| Compound | Case | Functional | Remark | Result |
|---|---|---|---|---|
| gaseous triethoxoaluminium (Al(OEt)3) | Al atom (bonded to 3 O), one molecule in free space | r²SCAN on r²SCAN+rVV10 geometries | - | Bader atomic charge q(Al) in the electronic ground state 2.44 e; Bader charge on Al in the core-hole state, including the charge of the hole 2.82 e |
| Si2N2O on Si(001) | Si atom (bonded to 4 Si at 2.30 to 2.53 Å; 1.3 Å into the Si from the interface) in a stack | r²SCAN ΔSCF on HSE06 geometries | atoms' shifts narrowly missed their lab check; one small model of the interface; the frozen core made Si's shifts 12% too large in test molecules | Si 2p CLS vs. mean BE inside the Si -0.19 eV |
| amorphous In-Zn-O with In:Zn = 1:3 | Zn atom (neighbours O at 1.97, 1.97 and 2.07 Å; H at 1.61 Å; nearest metal Zn at 2.63 Å; 1.61 Å from the defect) at interstitial H (charge -1; as H on metal; nearest metals Zn at 1.6 Å, Zn at 1.7 Å, In at 2.7 Å, Zn at 2.7 Å and In at 2.8 Å) | LAK on r²SCAN geometries | such values missed their lab check; a learned potential made the glass; usually not the lowest form at this charge | zinc-67 quadrupolar coupling C_Q 17.1 MHz; quadrupole asymmetry parameter η 0.27 |
| 2×1-reconstructed Si(100) with both atoms of each dimer terminated by one Cl apiece | reaction Ru(dmbd)(CO)3 → Ru(dmbd)(CO)2* + CO (Ru(dmbd)(CO)3 = tricarbonyl(2,3-dimethylbutadiene)ruthenium), supercell area 1.18 nm², p_gas = 10 Pa | transition-state theory on optB88-vdW//r²SCAN+rVV10 | r2SCAN+rVV10 missed its lab check on sticking probabilities; the saddle may be that of another motion | Arrhenius activation energy at 250 °C, relative to the adsorbed state 1.70 eV; base-10 logarithm of the unimolecular rate constant from the adsorbed state in s⁻¹ at 250 °C -2.4; log10 of the back-reaction rate constant in s⁻¹ at 250 °C 9.5; decadic logarithm of the reaction probability per incident molecule at 250 °C -14.5 |
| the reaction TaCp(CO)4(g) + 2 SiH3N(CH3)2(g) → TaSi2(s) + 2 CH3NCH2(g) + 5/3 CH3CCH(g) + 4 CO(g) + 19/6 H2(g) | - | rev-vdW-DF2 | this method missed its lab check, putting depositions too far uphill | reaction energy (electronic) 7.27 eV; free energy of reaction, ΔGr, at 200 °C and a partial pressure of 1 bar for each gas 1.37 eV; free energy of reaction, ΔGr, at 300 °C and a partial pressure of 1 bar for each gas 0.27 eV; free energy of reaction, ΔGr, at 400 °C and a partial pressure of 1 bar for each gas -0.82 eV |
| a-In–Ga–Zn–O with cation ratio In:Ga:Zn = 5:1:3 | O atom (bonded to 2 In and 1 Ga; 2.89 Å from the defect) at an O vacancy holding one H (charge +1; as H on metal; the missing O was bonded to 3 In and 1 Zn; nearest metals In at 2.0 Å, In at 2.2 Å, Zn at 2.2 Å, In at 2.7 Å and In at 3.5 Å) | DFT-r2SCAN | such values missed their lab check; a learned potential made the glass | electric quadrupole coupling constant C_Q of the O-17 nucleus 5.13 MHz; quadrupole asymmetry parameter η 0.32 |
| Ca-Zr co-doped wurtzite GaN with 16.7% Ca and 16.7% Zr on the cation sites | zero pressure, one Ga32Ca8Zr8N48 SQS, single-domain state | r²SCAN+rVV10 | not checked against measurements | elastic stiffness constant C11 242 GPa; elastic stiffness constant C12 126 GPa; elastic stiffness constant C13 113 GPa; elastic stiffness constant C33 216 GPa; elastic stiffness constant C44 64 GPa |
| rupture of the Si–O linkage of Si(OSiH3)2(OH)-OSiH3 (a molecular model of SiO2) in water on attack by HO2⁻ (whose O–O linkage stays intact) | extra explicit waters: 3, etchant: 1 M, mechanism: associative | LC-ωPBE-D3(BJ)/SMD//B3LYP-D4 | this method missed its lab check | ΔG(separated reactants → reactant complex) at 25 °C -16.5 kJ/mol; activation free energy from the separated reactants to the first transition state (Si–O bond formation) at 25 °C 40.5 kJ/mol; ΔG(separated reactants → intermediate adduct) at 25 °C 8.3 kJ/mol; ΔG of TS2 vs. separated reactants (Si–O cleavage, 25 °C) 54.5 kJ/mol; product-complex free energy at 25 °C, referenced to the free reactants 14.1 kJ/mol |
| Ir(111)-(2×2) with 0.25 ML of O in fcc sites | surface Ir atom (bonded to 9 Ir, and to N of the adsorbate; 1.0 Å below the adsorbate-free surface's top heavy atom; one of 2 alike) beside intact adsorbed Hf(NMe2)4, surface coverage 0.98 nm⁻² | r²SCAN on r²SCAN+rVV10 geometries | - | Bader atomic charge q(Ir) in the electronic ground state 0.16 e; Bader charge on Ir in the core-hole state, including the charge of the hole -0.01 e |
| amorphous Si3N4, surface groups: 4.3 NH2/nm² + 4.3 NH/nm² | reaction N-[C3H7Cl2Si]* + MoO2Cl2 → N-MoOCl2(O[C3H7Cl2Si])* at a full inhibitor layer of trichloro(propyl)silane (bound by Si(nPr)Cl3 + H* → SiC3H7Cl2* + HCl; 2.6 per nm²), supercell area 1.16 nm², p_gas = 10 Pa | transition-state theory on rev-vdW-DF2//r²SCAN+rVV10 | not checked against measurements; its edge-sharing tetrahedra may be unusually reactive; one patch of a glass that a learned potential made; the slab has a lower form; the top may be a constrained point on the way into the layer; with estimated vibrations | base-10 logarithm of the unimolecular rate constant from the adsorbed state in s⁻¹ at 400 °C -4.9 |
| a-In–Ga–Zn–O with cation ratio In:Ga:Zn = 4:2:3 | Zn atom (bonded to 4 O; 3.17 Å from the defect) at interstitial H (charge +1; as a hydroxyl; nearest metals Zn at 2.4 Å, In at 2.5 Å, Zn at 2.6 Å, In at 2.7 Å and Ga at 3.0 Å) | HSE06 on r²SCAN geometries | such values missed their lab check; a learned potential made the glass | zinc-67 quadrupolar coupling C_Q -14.4 MHz |
| (Al, F) co-doped rutile TiO2 with 1 Al replacing Ti and 1 F replacing O in 8 formula units | single-domain epitaxial (001) film at 0 K, biaxial strain of 0%, fixed cell, most stable of the arrangements tested, Cm phase, ideal rutile frame with a ≤ b | r²SCAN+rVV10 with PBEsol's Born charges and ε∞ | this method missed its lab check; r2SCAN+rVV10 missed a lab check of how strain shifts anatase's soft mode; undoped rutile TiO2 comes out much too soft | field-induced polarization perpendicular to the film at 1 MV/cm, for the softer field polarity 10.32 μC/cm²; energy density ∫E dP on charging to 1 MV/cm in the softer of the two out-of-plane directions 5.08 J/cm³ |